DFT results

Mo2 S3 Se1 (P3m1) / LDA / directional harmonic mean hole mass ⟨1/mh*⟩⁻¹ 0.794 m₀
Si2CGe (P3m1), -2.25% uniaxial strain along [0001], other dimensions held / r2SCAN / electronic DOS in a window of about ±0.4 eV centered on the Fermi energy 0.121 states/eV per atom / total energy per atom referenced to zero strain 7.890 meV/atom / stress along the uniaxial loading direction (positive for tension) -7.614 GPa
B1 SiC / PET-OMat-S (machine-learned potential) / ΔE relative to P3m1 754.6 meV/atom
Si7 Sn1 (P-43m), uniaxial [110] strain of +1.5%, laterally clamped / r2SCAN / average nearest-neighbor distance 2.404 Å / shortest Si–X distance (X in the first shell) 2.385 Å / longest center-to-vertex distance in the Si coordination polyhedron 2.543 Å
rock-salt SnSe / PBEsol / Hill shear modulus 33.00 GPa / modulus of elasticity (Hill average) 82.91 GPa / elastic modulus C44 19.13 GPa / shear sound speed (polycrystalline) 2.298 km s⁻¹ / θD^el 255.7 K; vs experimental value: SnSe (Pnma): transverse speed of sound = 1250 m/s, or 1.25 km/s (ultrasonic pulse echo); SnSe (orthorhombic distorted rock salt, Pnma): Debye temperature = 188 K (300 K); SnSe (α, Pnma): shear modulus = 16 GPa, Young's modulus = 39 GPa
Al2 N1 P1 (R3m), [0001]–[1-100] shear strain: +3.38% / PBE+D3(BJ) / lowest zone-centre optic mode frequency (negative when imaginary) 145.6 1/cm
PtNi5 (Pmmm), -3% uniaxial strain along [001], other dimensions held / PBE / electronic DOS in a window of about ±0.2 eV centered on the Fermi energy 1.569 states/eV per atom / spin polarisation near the Fermi level -74.02 % / maximum site-projected spin moment 0.682 Bohr magnetons / total energy per atom referenced to zero strain 12.58 meV/atom / stress along the uniaxial loading direction (positive for tension) -11.83 GPa
Cs2 F6 Mo1 Na1 (Fm-3m), (111) biaxial strain, ε = +1.2% / PET-OMat-S (machine-learned potential) / lowest zone-centre optic mode frequency (negative when imaginary) 63.88 1/cm
Al1 Mn3 Pt4 (Im-3m) / MACE-MPA-0 (machine-learned potential) (remark: not the ground state) / lowest zone-centre optic mode frequency (negative when imaginary) 34.65 1/cm
O3 Si1 Zn1 (R32), (0001) biaxial strain, ε = -1% / SevenNet-l3i5 (machine-learned potential) / total energy per atom referenced to zero strain 2.596 meV/atom / direction-averaged in-plane stress σip (positive for tension) -4.553 GPa
Cd1 S2 Zn1 (P3m1), (11-20) biaxial strain, ε = +4.5% / HSE06@PBE / calculated minimum direct energy gap 1.868 eV
CsLi2Cl3 (Cmcm) / r2SCAN / cell volume per atom 26.7 A^3/atom
Si3GeN4SeO (P1), P1 order with 38% unlike pairs / MACE-MPA-0 (machine-learned potential) / energy relative to the P1 ordering with 46% unlike pairs 6.060 meV/atom
Re1 S4 W1 (P-6m2), at a pressure of 6 GPa / optB88-vdW / electronic DOS in a window of about ±0.2 eV centered on the Fermi energy 0.517 states/eV per atom / maximum site-projected spin moment 0.000 Bohr magnetons
Ba1 O6 Sr1 Zr2 (Pmm2) / rigid-ion Morse (force field) (remark: doubtful) / Hill shear modulus 101.7 GPa / modulus of elasticity (Hill average) 257.0 GPa / elastic modulus C11 387.1 GPa / elastic modulus C12 78.60 GPa / elastic modulus C13 77.20 GPa / elastic modulus C33 387.8 GPa
MgAl2HfO6 (Imm2) / PBE / E_form -2.97 eV per atom
willemite-II Si3N4 / PBEsol (remark: doubtful: the k-points may have missed a band edge, or a crossing of bands) / me* 0.58 m₀; vs experimental value: Si3N4 (amorphous): electron mass = 0.5 m_e (film, approximate value)
Sn2S3Se (Imm2), -2.4% uniaxial strain along [100] / PET-OMAD-S (machine-learned potential) / total energy per atom referenced to zero strain 3.346 meV/atom / stress along the uniaxial loading direction (positive for tension) -1.897 GPa
Cs2 I2 Ni3 P2 (Fmm2), at a pressure of 0.5 GPa / PBEsol / longest center-to-vertex distance in the Cs coordination polyhedron 3.814 Å / volumetric strain -3.469 %
Mo1 Se2 Te2 W1 (Pm), uniaxial strain ∥ [100]: -1% / LDA / calculated electronic band gap 0.00 eV
ZrTi4N5 (I4/m), -3% uniaxial strain along [100] / PBEsol / cell volume per atom 9.7 A^3/atom
Cu1 Rh1 (P-6m2) / MACE-MPA-0 (machine-learned potential) / Hill shear modulus 73.44 GPa / modulus of elasticity (Hill average) 194.9 GPa / elastic modulus C11 317.3 GPa / elastic modulus C12 166.8 GPa / elastic modulus C13 106.6 GPa / elastic modulus C33 300.5 GPa
Cd2 Ge1 Hf1 O6 (R3), at a pressure of 4 GPa / HSE06@PBE / calculated minimum direct energy gap 3.895 eV
F1 H2 La1 (P6/mmm) / SevenNet-l3i5+D3(BJ) (machine-learned potential) / elastic modulus C11 135.9 GPa / elastic modulus C12 63.38 GPa / elastic modulus C13 34.69 GPa / elastic modulus C33 288.5 GPa / elastic modulus C44 -0.01 GPa